* the reaction MoHCp(CO)3* → MoCp(CO)3* + H* on Mo(110) precovered with 9.1 NH per nm², 1.75 nm² cell: harmonic transition-state theory on r2SCAN+rVV10//rev-vdW-DF2 (remark: the same calculation in rev-vdW-DF2 missed its lab check on clean surfaces' barriers; the layer has a lower arrangement that the search missed; no saddle was found on the path; may be too fast, as any rise to the separated fragments isn't counted) log10 of the reactive sticking probability at 300 °C, assuming no blocking by the layer 0.0
* step HCOOH* → COOH* + H* on TMM-precovered Ru(0001) (2.9 TMM/nm²), 1.02 nm² cell, tmm: trimethylenemethane: harmonic transition-state theory on optB88-vdW//rev-vdW-DF2 (remark: the same calculation in rev-vdW-DF2 missed its lab check on clean surfaces' barriers; the barrier may be far too high, as the top wasn't joined to the reactant; any barrier to entering the layer is left out; no saddle, as the path falls straight to the products) log10 of the reactive sticking probability at 300 °C, assuming no blocking by the layer -5.4
* reaction IrCp(CO)2* → Ir(CO)2* + (Cp)* on Ir(111) precovered with 5.6 NH per nm², supercell area of 1.61 nm²: harmonic transition-state theory on r2SCAN+rVV10//rev-vdW-DF2 (remark: the same calculation in rev-vdW-DF2 missed its lab check on clean surfaces' barriers; the layer has a lower arrangement that the search missed; the barrier may be too high, as the path starts above the reactants' lowest state; counts from the reactant's rearranged layer; the top may be too high, as its layer is in a higher form than the reactant's; the search may have missed a lower arrangement of the layer; no saddle was found on the path; may be too fast, as any rise to the separated fragments isn't counted) log10 of the reactive sticking probability at 300 °C, assuming no blocking by the layer -3.9
* reaction AlH3(N(CH3)3)* → AlH3* + N(CH3)3* on Rh(111) precovered with 1.3 hfac per nm², 1.57 nm² cell, hfac: hexafluoroacetylacetonate: harmonic transition-state theory on RPBE//rev-vdW-DF2 (remark: only an estimate, as no saddle converged; may be too fast, as any rise to the separated fragments isn't counted) log10 of the reactive sticking probability at 300 °C, assuming no blocking by the layer 0.0